First-principles data

| crystal | symmetry | case | functional | remark | result |
|---|---|---|---|---|---|
| rhombohedral Y2Zn17 | R-3m, no. 166 | -1.2% uniaxial strain along [0001] | DFT-LDA | - | density of states within about 0.4 eV of the Fermi level 0.228 states/eV per atom |
| monoclinic RuRhAl2 | Pm, no. 6 | - | DFT (PBE) | - | density of states within about 0.4 eV of the Fermi level 0.362 states/eV per atom |
| orthorhombic NbMoS4 | Pmma, no. 51 | at 2 GPa | DFT (PBE) | doubtful | density of states within about 0.4 eV of the Fermi level 0.448 states/eV per atom |
| tetragonal Ta5Si3 | - | -3% biaxial strain in the (110) plane, other dimensions held | DFT (PBE) | - | density of states within about 0.4 eV of the Fermi level 0.355 states/eV per atom; energy relative to the unstrained cell 50.06 meV/atom; mean in-plane stress, positive in tension -17.89 GPa |
| monoclinic NbWSi4 | P2_1/m, no. 11 | +1.2% biaxial strain in the (001) plane | DFT (PBEsol) | - | density of states within about 0.4 eV of the Fermi level 0.263 states/eV per atom; energy relative to the unstrained cell 6.252 meV/atom; mean in-plane stress, positive in tension 6.049 GPa |
| rhombohedral PtBiSb | R3, no. 146 | -1.5% biaxial strain in the (0001) plane, other dimensions held | DFT (PBE) | - | density of states within about 0.4 eV of the Fermi level 0.301 states/eV per atom; energy relative to the unstrained cell 7.044 meV/atom; mean in-plane stress, positive in tension -3.274 GPa |
| trigonal WMoAl10 | P312, no. 149 | +1% uniaxial strain along [1-100] | revPBE | - | density of states within about 0.4 eV of the Fermi level 0.197 states/eV per atom |
| monoclinic SnGeSi4As8 | Pm, no. 6 | - | r2SCAN+rVV10 | - | density of states within about 0.4 eV of the Fermi level 0.243 states/eV per atom |
| orthorhombic WFe | Cmmm, no. 65 | +2% uniaxial strain along [001] | TPSS | - | density of states within about 0.4 eV of the Fermi level 0.736 states/eV per atom; largest spin moment on one atom 2.023 μB |
| trigonal CoAl | P-3m1, no. 164 | - | DFT (PBE) | - | density of states within about 0.4 eV of the Fermi level 0.816 states/eV per atom; largest spin moment on one atom 1.199 μB |
| trigonal Sb4TeSe | P-3m1, no. 164 | +2.25% uniaxial strain along [0001] | optB88-vdW | doubtful | density of states within about 0.4 eV of the Fermi level 0.426 states/eV per atom |
| hexagonal TiCd2 | P6_3/mmc, no. 194 | - | DFT (PBEsol) | - | density of states within about 0.4 eV of the Fermi level 0.767 states/eV per atom; spin polarisation near the Fermi level -5.22 %; largest spin moment on one atom 1.178 μB |
| KOs2S6 | Fd-3m | at 8 GPa | r2SCAN meta-GGA | - | density of states within about 0.4 eV of the Fermi level 0.689 states/eV per atom |
| monoclinic CoNi5Al6 | P2/m, no. 10 | -0.8% biaxial strain in the (001) plane | DFT (PBE) | - | density of states within about 0.4 eV of the Fermi level 0.498 states/eV per atom; spin polarisation near the Fermi level -0.95 %; largest spin moment on one atom 0.279 μB; energy relative to the unstrained cell 1.071 meV/atom; mean in-plane stress, positive in tension -1.597 GPa |
| hexagonal TiWN2 | P-6m2, no. 187 | - | rSCAN | - | density of states within about 0.4 eV of the Fermi level 0.529 states/eV per atom |
| orthorhombic RuCoNi2Si8 | Cmmm, no. 65 | +0.75% biaxial strain in the (001) plane | LDA (VWN) | - | density of states within about 0.4 eV of the Fermi level 0.285 states/eV per atom |
| PdNi6In5 | Imm2 | +2% biaxial strain in the (001) plane | DFT (PBEsol) | - | density of states within about 0.4 eV of the Fermi level 0.635 states/eV per atom; energy relative to the unstrained cell 7.731 meV/atom; mean in-plane stress, positive in tension 3.695 GPa |
| monoclinic Sn3GePb3 | Cm, no. 8 | - | LDA+SOC | - | density of states within about 0.4 eV of the Fermi level 0.185 states/eV per atom |
| hexagonal ZrCo6Ge6 | P6/mmm, no. 191 | - | PBE+SOC | - | density of states within about 0.4 eV of the Fermi level 0.681 states/eV per atom |
| InLiO | P4/mmm | - | PW91 | - | density of states within about 0.4 eV of the Fermi level 0.180 states/eV per atom |
| C14 HfFe2 | - | at 15 GPa | DFT (PBE) | - | density of states within about 0.4 eV of the Fermi level 0.987 states/eV per atom; spin polarisation near the Fermi level -8.73 %; largest spin moment on one atom 1.533 μB |
| NbW2MoS8 | P3m1 | - | DFT-LDA | doubtful | density of states within about 0.4 eV of the Fermi level 0.187 states/eV per atom |
| rhombohedral Al4HfZrC5 | R3m, no. 160 | - | r2SCAN+rVV10 | - | density of states within about 0.4 eV of the Fermi level 0.146 states/eV per atom |
| monoclinic Ge2Si5C5 | Cm, no. 8 | at 12 GPa | revPBE+D3(BJ) | doubtful: the cells may differ in a second way, such as a distortion that only some of them made, so their differences needn't come from the stated change | density of states within about 0.4 eV of the Fermi level 0.256 states/eV per atom |
| monoclinic Si11C | Cm, no. 8 | +4.5% shear strain between [010] and [001] | DFT (PBE) | - | density of states within about 0.4 eV of the Fermi level 0.081 states/eV per atom |
| trigonal Si3C2Ge | P3m1, no. 156 | - | rev-vdW-DF2 | - | density of states within about 0.4 eV of the Fermi level 0.226 states/eV per atom |
| monoclinic TaPO | P2_1/c, no. 14 | - | TPSS | - | density of states within about 0.4 eV of the Fermi level 0.371 states/eV per atom |
| orthorhombic Mn2PtGa | Pmmm, no. 47 | +2% uniaxial strain along [010] | TPSS | - | density of states within about 0.4 eV of the Fermi level 0.733 states/eV per atom; largest spin moment on one atom 3.173 μB |
| tetragonal TiMo3Co8 | P-4m2, no. 115 | +2% biaxial strain in the (001) plane | DFT (PBEsol) | - | density of states within about 0.4 eV of the Fermi level 1.611 states/eV per atom; spin polarisation near the Fermi level -13.01 %; largest spin moment on one atom 0.594 μB; mean in-plane stress, positive in tension 7.912 GPa |
| monoclinic HfNbO4 | P2_1/c, no. 14 | - | DFT (PBE) | doubtful | density of states within about 0.4 eV of the Fermi level 0.530 states/eV per atom |
| trigonal Hf2WMo3N6 | P3m1, no. 156 | - | TPSS | - | density of states within about 0.4 eV of the Fermi level 0.398 states/eV per atom |
| Li3Fe3NbO8 | R-3m | +0.75% uniaxial strain along [0001] | DFT (PBE) | doubtful | density of states within about 0.4 eV of the Fermi level 0.328 states/eV per atom; spin polarisation near the Fermi level -76.11 % |